Simulation summary

Nb-doped Ir(100) (one substitutional dopant, site 3.8 Å below the surface) was studied in BEEF-vdW on rescaled rev-vdW-DF2 geometries (remark: the same calculation in rev-vdW-DF2 missed its lab check on pure metals; the real surface reconstructs, unlike this one), where its substitution energy of Nb for Ir relative to bulk Nb and bulk Ir equals -1.72 eV.

The hafnium–phosphorus complex (Hf_Si–P_Si) in alpha-quartz SiO₂ (defect charge 0, electron spin 1/2, point symmetry ~C1) was studied in r2SCAN on HSE06 geometries (remark: this charge is never the stable one), where its combined contribution of all hafnium atoms to the net spin magnetisation equals 0.00 electrons, its combined contribution of all oxygen atoms to the net spin magnetisation equals 0.42 electrons, its combined contribution of all phosphorus atoms to the net spin magnetisation equals 0.55 electrons and its combined contribution of all silicon atoms to the net spin magnetisation equals 0.03 electrons.

Within r2SCAN molecular dynamics, the recoil ejection of MoN from the surface of initially adsorbate-free Mo(110) slab with N added at an areal density of 1.2 nm⁻² (recoil of 9.319 eV along the outward normal given to the entire MoN group with the ligands it shares with neighbours, 10 Mo–Mo and 3 N–Mo bonds to the surface, Mo 1.10 Å beneath the top atom, cell area 0.84 nm², 0 K, one trajectory, leaving fragment counted as the kicked atoms and ligands that stayed on, excluding any that detached) is found to have a rise of the departing fragment at 14.29 fs of 0.55 Å, a rise of the departing fragment at 28.73 fs of 1.00 Å, a rise of the departing fragment at 46.93 fs of 1.50 Å, a rise of the departing fragment at 63.65 fs of 2.00 Å, a rise of the departing fragment at 83.3 fs of 2.51 Å and a rise of the departing fragment at 114.18 fs of 3.02 Å.

Within r2SCAN, an O atom (bonded to 3 Hf at 2.10 to 2.13 Å; 2.7 Å from the defect's centre; 4.3 Å into the amorphous HfO2 from the electrode's outer plane) at F on O's site (2.1 Å into the amorphous HfO2 from the electrode's outer plane) in a stack of HfO₂/SiO₂ (both amorphous) between (001)-oriented TiN electrodes with O added at an areal density of 1.7 nm⁻² (remark: one small model of the interface; the stack has a lower, rebuilt form) is found to have a Bader atomic charge QB(O) in the electronic ground state of -1.34 e.

Within binary-encounter-Bethe (BEB) theory on Hartree-Fock orbitals with an ωB97M-V threshold, gaseous Hf(OMe) (name: methoxohafnium) (remark: not checked against measurements; its ionization threshold is unsure) is found to have an electron-impact ionization rate constant (Maxwellian EEDF, Te = 2 eV) of 2.9e-15 m³/s and an electron-impact ionization rate constant (Maxwellian EEDF, Te = 5 eV) of 3.9e-14 m³/s.

wurtzite CdS (P63mc) with Al on 6.25% of the Cd sites (1.2×10²¹ cm⁻³) (periodic array of neutral dopants, at the undoped r2SCAN+rVV10 lattice, no spin-orbit coupling) was studied in LAK on r2SCAN geometries (remark: the same calculation in HSE06 missed its lab check), where its calculated bandgap shift upon doping, measured between the host-like band edges equals -0.081 eV.

Within r2SCAN, a Ga atom (bonded to 4 O; 3.51 Å from the defect) at an O vacancy (charge +2; the missing O was bonded to 2 In and 1 Ga; nearest metals Ga at 1.8 Å, In at 2.0 Å, In at 2.5 Å, In at 3.4 Å and Zn at 3.5 Å) in amorphous mixed oxide of indium, gallium and zinc in the atomic proportions 3:1:1 (remark: such values missed their lab check; a learned potential made the glass; includes a lasting rearrangement of the glass) is found to have a nuclear quadrupole coupling constant C_Q of ⁷¹Ga of -16.5 MHz and an EFG tensor asymmetry of 0.60.

Within optB86b-vdW on r2SCAN geometries, an yttrium-for-osmium substitution in cubic OsAl (space group Pm3̄m, #221) (rich limits from the elemental reference phases or the onset of spontaneous vacancy formation, neglecting secondary compound phases) (remark: not checked against measurements) is found to have a dissolution energy of Y from bulk Y (Os-rich) of 1.22 eV and a dissolution energy of Y from bulk Y (Al-rich) of 0.49 eV.

Within r2SCAN+rVV10//rev-vdW-DF2, solid C24H54Ge3O3 (SMILES C[C](C)(C)[Ge]1([C](C)(C)C)[O][Ge]([C](C)(C)C)([C](C)(C)C)[O][Ge]([C](C)(C)C)([C](C)(C)C)[O]1) (R3̄c molecular solid, 2 f.u. in each primitive cell, hypothetical packing borrowed from the analogous silicon compound) (remark: the same calculation in rev-vdW-DF2 missed its lab check on differences between like compounds) is found to have a vibrationless sublimation energy Δ_subE at 0 K of 159.4 kJ/mol and a subl. enthalpy (298 K, ΔE_static − 2RT approximation) of 154.5 kJ/mol.

Within G0W0@ωB97X-D3(BJ)//ωB97X-D3(BJ), gaseous Pd(allyl)2 (name: bis(allyl)palladium) (remark: not checked against measurements) is found to have a BE of occupied level 7 (levels counted from the highest, degeneracies grouped) of 10.8 eV, a BE of occupied level 8 (levels counted from the highest, degeneracies grouped) of 12.0 eV, a BE of occupied level 9 (levels counted from the highest, degeneracies grouped) of 13.2 eV, a BE of occupied level 10 (levels counted from the highest, degeneracies grouped) of 13.5 eV, a BE of occupied level 11 (levels counted from the highest, degeneracies grouped) of 14.7 eV and a BE of occupied level 12 (levels counted from the highest, degeneracies grouped) of 16.1 eV.

the complexation reaction [CeF₃(H₂O)₄] + F⁻ ⇌ [CeF₄(H₂O)₃]⁻ + H₂O in aqueous solution was studied in LC-ωPBE-D3(BJ)/SMD//B3LYP-D4 with no outer waters (remark: the same calculation in ωB97M-V/SMD missed its lab check; the method's mean absolute error on like measurements is 10.4 log units), where its log10 of the complex formation constant at 25 °C equals 9.3.

Within HSE06 on r2SCAN geometries, an O atom (bonded to 2 In and 1 Ga; 1.66 Å from the defect) at interstitial H (charge +1; as a hydroxyl; nearest metals In at 2.4 Å, Ga at 2.4 Å, Ga at 2.5 Å, In at 2.6 Å and In at 3.8 Å) in amorphous In-Ga-O with In:Ga = 1:1 (remark: such values missed their lab check; a learned potential made the glass; the sign means little, as η is near 1) is found to have a NQCC C_Q for ¹⁷O of -4.12 MHz.

Randomly placed Ge atoms on Al sites in CuAl2 (space group I4/mcm) (6.2 per 100 lattice sites, or 9% of the Al sites, atoms at rest, averaged over directions) was studied in LDA + Kubo-Greenwood on PBEsol geometries, where its residual (zero-temperature) resistivity equals 7.6 micro-ohm cm and its specific residual resistivity of the defects ρ0/c equals 1.2 μΩ cm per % of sites.

Within rev-vdW-DF2, CH₃C(CH₂)NC(CH₂)NC(CH₂)CH₃ adsorbed on Al/Cu-terminated η2-CuAl(001) (axes b < c < a) (remark: this method missed its lab check) is found to have an energy of formation from CH₄(g), NH₃(g) and H₂(g) of 6.88 eV.

A free-standing 0.52 nm thick (0001) film of trigonal Pt₂Al₃ (space group P3̄m1, #164) (slab of 5 atomic layers cleaved to leave Al 0.97 Å above the underlying Pt plane on each face) was studied in r2SCAN, where its relaxed interlayer distance between layers 1 and 2 from the top equals 0.750 Å, its relaxed interlayer distance between layers 2 and 3 from the top equals 0.941 Å and its relaxed interlayer distance between layers 3 and 4 from the top equals 0.941 Å.

A zinc-for-niobium substitution in tetragonal NbAl₃ (space group I4/mmm, #139) was studied in r2SCAN (remark: not checked against measurements), where its Zn impurity formation energy, referenced to bulk Zn and bulk Nb equals 3.25 eV.